Calculated properties

gaseous Y(NH2)(OiPr)2, name: amidodiisopropoxoyttrium | ωB97M-V without VV10//ωB97X-D3(BJ) (remark: not checked against measurements) | mean static electronic polarizability 20.1 Å³
hydrolytic cleavage of the silicon–nitrogen bond of the SiCN model compound SiF₃-N(CH₃)SiH₃ by H₃O⁺ in aqueous acid, 3 further explicit waters, etchant at 1 mol/L, associative path | r2SCAN-D4/SMD//B3LYP-D4 (remark: this method missed its lab check; ωB97M-V's Si-N barriers are far below those from measured etch rates) | Gibbs energy barrier at 25 °C (largest rise from the reactants or any minimum reached first) 56.7 kJ/mol | log10 of the Eyring rate per bond in s⁻¹ (25 °C, 1 mol/L of etchant) 2.9
A-lanthanum(III) oxide, Al(La)-Sr(La) complex, charge 0, spin 1/2, about C1 symmetry, nucleus: La with 7 O at 2.33 to 2.70 Å, 2.63 Å from the atom with the most spin | DD-PBE0 on HSE06 geometries (remark: a lower, rearranged state exists) | net spin on the atom (in its Voronoi cell) 0.013 electrons
P21/c ZrO₂ with 6.25% of the cations replaced by Ca, charge-balanced by O vacancies at 3.12% site concentration, clamped to the polar phase's (001) plane at 0% biaxial strain, in its own lowest orientation, one quasi-random Zr30Ca2O62 cell | r2SCAN+rVV10 | effective coordination number of Ca 5.9 | mean bond length of Ca 2.260 Å | effective coordination number of Zr 6.5 | mean bond length of Zr 2.132 Å | effective coordination number of O 3.4 | mean bond length of O 2.138 Å
amorphous Ta₂O₅ with 4.7 OH/nm², reaction O-H* + O-AlMe2* → (O)2AlMe* + CH4 (later ligand exchange; following O-H* + AlMe3 → O-AlMe2* + CH4; the grafted Al is bonded to one O and one OH of the surface), 1.27 nm² cell | transition-state theory on RPBE//r2SCAN+rVV10 (remark: r2SCAN+rVV10 missed its lab check on barriers; one patch of a glass that a learned potential made) | log10 of the rate constant of crossing the barrier in s⁻¹ (100 °C) -0.5 | log10 of the rate constant of crossing the barrier in s⁻¹ (200 °C) 2.2 | log10 of the rate constant of crossing the barrier in s⁻¹ (300 °C) 3.9 | log10 of the rate constant of crossing the barrier in s⁻¹ (400 °C) 5.1
RuTi (space group Pm3̄m, no. 221), vacancy-mediated Na diffusion, on Ru's site, paired with a vacancy of Ru | r2SCAN (remark: this method missed its lab check; an upper bound) | activation energy of diffusion at a fixed vacancy concentration 4.04 eV
amorphous SiO2 with 4.1 OH per nm², O atom (in a molecule with no bond to the surface; bonded to H and Si; accepting an H bond from O, donating an H bond to O) of intact adsorbed SiMe3(OH), coverage 0.69 per nm² | PBEsol ΔSCF on r2SCAN+rVV10 geometries (remark: not checked against measurements; one small patch, and a learned potential made the glass; the surface is metastable, as it has a lower form) | core-level O 1s binding-energy shift (relative to O bonded to H and Si in gaseous SiMe3(OH)) -0.38 eV
one adsorbed Al atom on a (100)-oriented Cu substrate compressed by 3% along both in-plane directions | r2SCAN+rVV10 | energy change on exchange with a surface atom -0.161 eV